Computed values

aqueous cleavage of the Si-C bond of Si(OH)3-CH2OH (a cluster model of a low-k film, as made or after a plasma) by water, associative route in pure H₂O, 3 explicit waters in addition to the reactants
functional: r2SCAN-D4/SMD//B3LYP-D4
remark: this method missed its lab check
reactant-complex free energy at 25 °C, referenced to the free reactants: 5.0 kJ/mol
free energy of the adduct intermediate relative to the isolated reactants at 25 °C: 70.2 kJ/mol
G(TS2) − ΣG(isolated reactants) for Si–C bond breaking with H transfer at 25 °C: 159.7 kJ/mol
relative free energy of the product complex (PC) at 25 °C, with the sum of the isolated reactants set to zero: -113.3 kJ/mol

gas-phase dissociative ionization e⁻ + ZnMe(dmp) → Zn(dmp)⁺ + CH3 + 2 e⁻, dmp: 3-dimethylaminopropyl
functional: ωB97M-V//ωB97X-D3(BJ)
remark: not checked against measurements
thermochemical onset at 0 K: 8.86 eV

pristine cobalt (0001) substrate, surface Co atom (bonded to 9 Co, and to S of the adsorbate; 0.1 Å above the adsorbate-free surface's top heavy atom; one of 2 alike) beside intact adsorbed EtSH, 1.19 nm⁻² coverage
functional: RPBE ΔSCF on r2SCAN+rVV10 geometries
remark: its lab check passed, but had no case like this; its calibration, in a metal, may not carry over; at best metastable, as a reacted form is lower; about the mean of a spin-split line
cobalt 2p3/2 electron binding energy below the Fermi level after calibration against a single experimental peak: 778.20 eV

Ge(100)-(2×1) surface with two H per dimer (one on each atom) versus an amorphous SiO₂ surface with 4.1 OH sites per nm², initial uptake of PH3 with no inhibitor, p_precursor = 10 Pa
functional: transition-state theory on rev-vdW-DF2//r2SCAN+rVV10 (no better than guessing on published processes)
remark: this method missed its lab check on sticking probabilities; first steps on ideal surfaces, not a film's selectivity; one patch of a glass that a learned potential made; the limits are for a further step that takes 1 s or no time; the slab has a lower form; this approach missed its lab check on selectivity
decadic logarithm of the rate of uptake on H-terminated Ge normalised to that on SiO₂ (lower bound, 400 °C): 1.6
decadic logarithm of the rate of uptake on H-terminated Ge normalised to that on SiO₂ (lower bound, 500 °C): 1.4
decadic logarithm of the rate of uptake on H-terminated Ge normalised to that on SiO₂ (lower bound, 600 °C): 1.2
upper-bound log10 relative uptake rate on H-passivated Ge with respect to SiO₂ at 400 °C: 10.3
upper-bound log10 relative uptake rate on H-passivated Ge with respect to SiO₂ at 500 °C: 9.1
upper-bound log10 relative uptake rate on H-passivated Ge with respect to SiO₂ at 600 °C: 8.2

polycrystalline hcp Ru interconnect line with no liner, 2:1 depth:width trench, 295 K, diffuse surface scattering, grain length = wire width
functional: r2SCAN + a Boltzmann-Landauer line model
remark: not checked against measurements; some of the line model's inputs missed their lab checks; the comparison may favor copper; the functionals differ widely on the bulk resistivity; the grain boundaries' resistance may not be converged
ratio of its resistance to that of a Cu line with a 2 nm liner at 10 nm trench width: 0.799
ratio of its resistance to that of a Cu line with a 2 nm liner at 20 nm trench width: 1.59
ratio of its resistance to that of a Cu line with a 2 nm liner at 50 nm trench width: 2.54

SiH₂Cl₂ on θ-TaN(0001), clean Ta-terminated slab, molecularly adsorbed at 1.12 per nm²
functional: rev-vdW-DF2
remark: the same calculation in r2SCAN+rVV10 missed its lab check; the surface is metastable, as it has a lower form; at best metastable, as a reacted form is lower in r2SCAN+rVV10
adsorption energy E_ads (negative = exothermic): -3.04 eV

yttrium and cerium co-doped monoclinic ZrO₂ (P21/c) on 6.25% and 3.12% of cation sites respectively, with 1.56% of O sites vacant for charge compensation, stress-free, Zr₂₉Y₂CeO₆₃ SQS supercell, one configuration
functional: r2SCAN+rVV10
remark: not checked against measurements
mean electronic dielectric constant: 4.88

amorphous-phase HfF₄, ligand transfer F* + Hhfac → hfac* + HF, which hands hfac to a top Hf atom (originally bonded to 6 F), cell area 1.39 nm²
functional: r2SCAN+rVV10
remark: one site of one small amorphous model; the product has a lower form
length of the O–Hf bond formed in the reaction, in the product geometry: 1.94 Å

amorphous phase of In-Ga-Zn-O with 4:1:1 cation stoichiometry, O atom (of those within 4 Å) whose 1s level changes most at an O vacancy (charge +2)
functional: LAK on r2SCAN geometries
remark: such values missed their lab check; a learned potential made the glass; some sites include a lasting rearrangement of the glass
mean absolute nuclear quadrupole coupling constant C_Q of oxygen-17 across 16 sites: 3.84 MHz
lower end of the range of ¹⁷O C_Q magnitudes across 16 sites: 1.82 MHz
greatest magnitude of C_Q = e²qQ/h for ¹⁷O among 16 sites: 5.90 MHz
1σ scatter of absolute ¹⁷O C_Q values over 16 sites: 1.19 MHz
3-site mean of the magnitude of C_Q = eQV_zz/h for O-17 bound to 2 In and 1 Ga: 4.62 MHz
size of the quadrupole coupling C_Q of ¹⁷O (mean over the 3 sites where it's bonded to 2 In, 1 Ga and 1 Zn): 2.91 MHz

low-density a-InGaZnO₄ model with ρ = 5.24 g·cm⁻³, Zn atom (bonded to 4 O; 3.58 Å from the defect) at an O vacancy holding one H (charge +1; as H on metal; the missing O was bonded to 1 In, 1 Ga and 1 Zn; nearest metals Ga at 1.5 Å, Zn at 2.4 Å, In at 3.3 Å, Zn at 3.4 Å and Zn at 3.4 Å)
functional: DFT-r2SCAN
remark: not checked against measurements; a learned potential made the glass; without the cell's charged background, about 0.2 eV higher per unit of positive charge; with the core hole its sign may differ
ΔE_B(Zn 1s, initial state) with respect to the pristine-film Zn average: 0.14 eV
Zn 1s BE shift (initial state only, same atom, defective minus pristine): -0.10 eV

free-standing wurtzite (P6_3mc) GaN(101̄0) slab with 6 cation layers, 2×1 lateral supercell (A = 33 Å²), top and bottom surfaces each carrying 1 NH₃
functional: one-shot HSE06 on r2SCAN+rVV10 orbitals and geometries
remark: not checked against measurements
surface energy σ (mean of both faces, relative to the crystal and free NH3 at 0 K): 0.84 J m-2
formation energy from bulk wurtzite (P63mc) and free NH₃ molecules at 0 K: 144.3 meV per cation
adsorption energy per NH₃ relative to the bare film (negative if favorable): -1.963 eV

diamond cubic Si (space group Fd-3m), Ag on Si's site, in its lowest form at each charge
functional: DFT-HSE06
change in defect formation energy at +1.5% volumetric strain under hydrostatic deformation, charge state -2, Fermi level at the VBM: -42 meV

a-HfO₂ (6.7 OH/nm²), N,N-dimethylaniline adsorbed, supercell area of 1.19 nm²
functional: transition-state theory on HSE06-D3(BJ)//r2SCAN+rVV10
remark: not checked against measurements; one patch of a glass that a learned potential made
Arrhenius activation energy of molecular desorption at 250 °C: 1.21 eV
log10(k_des/s⁻¹) for molecular desorption at 150 °C: 4.3
log10(k_des/s⁻¹) for molecular desorption at 250 °C: 7.0
log10(k_des/s⁻¹) for molecular desorption at 350 °C: 8.9
log10(k_des/s⁻¹) for molecular desorption at 450 °C: 10.2

Al substituting for Ru at the Σ3 (111)[1-10] symmetric tilt grain boundary in CsCl-type RuAl, 1.62 solute atoms per nm²
functional: LAK + Landauer transport
remark: the same calculation in r2SCAN missed its lab check on pure metals' clean boundaries; may not be converged
additional specific resistance due to the solute: 0.56 fΩ m²
AR: 2.09 fΩ m²
mean probability of electron backscattering at the interface: 74.4 %
conductance per area from the Landauer formula: 0.3554 ×10¹⁵ S/m²

(110) surface of niobium carrying 0.8 F per nm² on the terrace, etch step *Nb + *F → NbF(g) (the Nb is an adatom, and takes F from the terrace), cell area 1.23 nm²
functional: r2SCAN+rVV10
Bader charge on the reacting F atom in the transition state: -0.82 e

hydroxylated α-Al2O3(0001), with 15.3 bridging OH per nm², band of the O-H stretch of hydrogen-bonded OH bonded to two Al and Hf (2 modes per cell) at the reacting site before the step O-HfCl3* + H2O → O-HfCl2(OH)* + HCl (earlier: HfCl4 binds at O-H and loses Cl as HCl), 1.4 nm² cell
functional: rev-vdW-DF2
remark: such values missed their lab check in r2SCAN+rVV10
intensity-weighted mean harmonic frequency: 3209 cm⁻¹

gas-phase dissociation SnCl3(OSiMe3)⁻ → SnCl2(OSiMe3)⁻ + Cl
functional: ωB97M-V//ωB97X-D3(BJ)
remark: not checked against measurements
reaction energy for dissociation at 0 K: 1.96 eV

Mo₂N (space group I4₁/amd)
functional: PBEsol on rescaled r2SCAN geometries
bulk N(E_F): 0.718 states/(eV atom)

gaseous bis(tert-butyl)tellurium (Te(tBu)2), Te atom (bonded to 2 C), gas phase, single molecule
functional: HSE06 ΔSCF on r2SCAN+rVV10 geometries
remark: its lab check passed, but lacked some of these elements; its calibration, in a metal, may not carry over
Te 3d5/2 BE (vs. E_vac, one-point calibration to experiment): 578.74 eV

(110) facet of CuI, reaction Cu(CO)* + CO(g) → Cu(CO)2* at a top Cu atom (originally bonded to 3 I), cell area 1.52 nm²
functional: HSE06-D3(BJ)//r2SCAN+rVV10
remark: not checked against measurements; a state may be metastable; includes a rearrangement of the surface
reaction energy of the ligand's uptake: 0.32 eV

second transition state in the aqueous cleavage of the Si-O bond of SiH(OH)2-OSiH3 (a cluster model of hydrogen silsesquioxane) by H3PO4, 3 further explicit waters, etchant at 1 mol/L, associative path; at this point: H transfer
functional: ωB97M-V/SMD//B3LYP-D4
Wiberg bond order (WBO) of the silicon–oxygen bond to the leaving group: 0.44
central Si atomic charge (IAO): 1.62 e
leaving-oxygen IAO charge: -0.93 e

disordered RuO₂ layer on Ru(0001), with 3.8 OH per nm² (a model of ruthenium's native oxide), reaction HfCl4 → HfCl3* + Cl* at a full inhibitor layer of aniline (bound by aniline + OH* → C6H6N* + H2O; 3.8 per nm²), supercell area of 1.57 nm²
functional: rev-vdW-DF2//r2SCAN+rVV10
remark: not checked against measurements; its electronic state is in doubt; one patch of a glass that a learned potential made; other bonds change too
energy change of reaction from isolated reactants to adsorbed products: -0.36 eV

beta-Si3N4 (space group P63/m), C on N's site, in its lowest form at each charge
functional: DFT-HSE06
remark: the supercell may bias an open shell's anisotropy; not checked against measurements
strain derivative of the formation energy in charge state 0 under tensile biaxial strain in the (001) plane: -180 meV/%
dE_f/dε (uniaxial stress ∥ [100], tensile ε > 0, q = 0): -52 meV/%

Mg-doped wurtzite ZnO with Mg on 33.3% of cation sites, (0001) growth plane, -1% biaxial strain, disorder represented by a single quasi-random Zn₃₂Mg₁₆O₄₈ supercell
functional: DFT-r2SCAN
remark: not checked against measurements
unit-cell parameter a: 3.215 Å
c-axis length: 5.228 Å